Relaxed structures from a DFT study of the aqueous cleavage of the Si-O bond of Si(CH3)2(OH)-OSiH3 (a cluster model of a low-k organosilicate) by HF with HCl; 3 further explicit waters, its parts already together

They can include metastable forms and fragments. Learned potentials proposed many of the starting structures.

The reactants' complex (2 C, 1 Cl, 1 F, 18 H, 5 O and 2 Si atoms, singlet), relaxed in B3LYP-D4 in a continuum of water:
29
pbc="F F F"
C -2.428 0.883 -0.727
Si -0.59 1.082 -0.735
C 0.035 2.713 -1.343
O 0.123 -0.093 -1.675
O -0.057 0.861 0.837
Si 1.207 1.372 1.783
F 2.245 -2.298 0.762
Cl -1.217 -2.832 -1.935
O -1.419 -1.195 2.12
O -0.208 -3.006 0.837
O 2.587 -0.901 -1.113
H -2.832 0.993 -1.745
H -2.717 -0.109 -0.346
H -2.892 1.649 -0.085
H 1.137 2.737 -1.347
H -0.326 3.533 -0.701
H -0.313 2.901 -2.371
H -0.343 -0.966 -1.781
H 0.954 2.755 2.251
H 1.291 0.453 2.939
H 2.471 1.338 1.009
H 2.418 -1.643 -0.088
H -0.552 -2.974 -0.124
H -2.367 -1.182 1.912
H -1.049 -0.38 1.709
H -0.729 -2.283 1.378
H 0.765 -2.737 0.819
H 3.121 -0.128 -0.866
H 1.686 -0.547 -1.374

The products' complex (2 C, 1 Cl, 1 F, 18 H, 5 O and 2 Si atoms, singlet), relaxed in B3LYP-D4 in a continuum of water:
29
pbc="F F F"
C -2.596 -1.743 -1.747
Si -1.834 -0.941 -0.272
C -2.381 -1.537 1.381
O -0.18 -1.004 -0.311
O 1.149 0.333 1.561
Si 1.423 -0.186 3.115
F -2.216 0.661 -0.363
Cl 1.058 -0.149 -2.985
O 1.754 2.363 0.099
O 3.412 1.35 -1.575
O -0.2 2.375 -1.559
H -2.215 -1.294 -2.678
H -3.692 -1.627 -1.726
H -2.363 -2.82 -1.759
H -3.47 -1.416 1.497
H -2.138 -2.605 1.5
H -1.88 -0.976 2.187
H 0.271 -0.791 -1.173
H 2.288 0.841 3.738
H 2.104 -1.504 3.11
H 0.148 -0.301 3.863
H 2.766 0.793 -2.078
H 0.662 -0.236 0.9
H 1.542 1.612 0.752
H 2.494 1.993 -0.514
H 0.928 2.435 -0.518
H 4.042 0.722 -1.184
H 0.122 1.638 -2.132
H -0.995 2.013 -1.128

The reactants' complex (2 C, 1 Cl, 1 F, 18 H, 5 O and 2 Si atoms, singlet), relaxed in B3LYP-D4 in a continuum of water:
29
pbc="F F F"
C -1.633 0.864 -1.276
Si 0.162 0.571 -1.013
C 1.329 1.694 -1.889
O 0.498 -1 -1.669
O 0.501 0.462 0.581
Si 1.566 -0.054 1.73
F -1.666 2.647 2.147
Cl -0.964 -3.21 -0.528
O -2.641 -1.491 1.498
O -1.537 0.384 3.068
O 2.873 -1.7 -2.061
H -1.919 1.84 -0.852
H -2.238 0.085 -0.787
H -1.866 0.87 -2.352
H 1.204 2.725 -1.52
H 2.374 1.39 -1.715
H 1.137 1.689 -2.974
H 1.495 -1.287 -1.853
H 2.891 -0.286 1.1
H 1.687 0.989 2.771
H 1.085 -1.321 2.325
H -1.624 1.716 2.513
H -2.048 0.324 3.89
H -2.083 -2.006 0.868
H -3.321 -1.081 0.942
H -0.025 -1.819 -1.293
H -1.921 -0.311 2.464
H 3.414 -1.44 -1.296
H 3.27 -1.244 -2.821

An intermediate (2 C, 1 Cl, 1 F, 18 H, 5 O and 2 Si atoms, singlet), relaxed in B3LYP-D4 in a continuum of water:
29
pbc="F F F"
C 0.036 -2.109 -1.557
Si -0.491 -0.327 -1.444
C 0.069 1.038 -2.585
O 1.399 -0.011 -0.508
O -1.13 0.181 0.06
Si -2.531 1.068 0.29
F -2.056 -0.526 -2.104
Cl 0.822 1.492 3.765
O -0.153 -0.742 2.234
O 2.33 -1.915 1.22
O 1.507 2.347 0.816
H -0.1 -2.597 -0.577
H 1.096 -2.208 -1.834
H -0.577 -2.652 -2.291
H -0.718 1.319 -3.3
H 0.958 0.716 -3.15
H 0.356 1.933 -2.011
H 1.742 -0.713 0.099
H -2.415 1.653 1.645
H -3.73 0.203 0.226
H -2.612 2.14 -0.727
H 2.351 -2.802 0.828
H 1.453 0.848 -0.012
H -0.529 -0.378 1.339
H 0.183 0.066 2.819
H -0.874 -1.191 2.714
H 1.543 -1.913 1.791
H 0.792 2.921 0.498
H 1.279 2.16 1.756

An intermediate (2 C, 1 Cl, 1 F, 18 H, 5 O and 2 Si atoms, singlet), relaxed in B3LYP-D4 in a continuum of water:
29
pbc="F F F"
C 1.918 1.922 0.319
Si 1.066 0.732 -0.832
C 0.252 1.128 -2.459
O -0.577 1.061 0.06
O 0.889 -0.952 -0.24
Si 2.04 -2.201 -0.539
F 2.53 0.121 -1.533
Cl -3.479 -0.62 2.299
O -0.906 -1.938 1.16
O -2.954 0.234 -0.672
O -0.923 1.161 2.654
H 1.32 2.832 0.474
H 2.048 1.442 1.304
H 2.913 2.202 -0.052
H 0.991 1.264 -3.26
H -0.41 0.293 -2.747
H -0.372 2.031 -2.385
H -1.457 0.713 -0.291
H 1.423 -3.348 0.162
H 2.128 -2.482 -1.981
H 3.331 -1.865 0.083
H -2.948 -0.564 -1.224
H -0.638 1.095 1.066
H 0.052 -1.268 0.351
H -1.712 -1.465 1.491
H -1.238 -2.738 0.723
H -3.268 -0.07 0.213
H -0.268 0.652 3.156
H -1.752 0.626 2.7
